First-principles data

r2SCAN meta-GGA gives the F(i) defect in bcc Mo (in the lowest-lying minimum on its diffusion path) (remark: the same calculation in PBEsol missed its lab check) a relaxation volume of 11.9 Å³.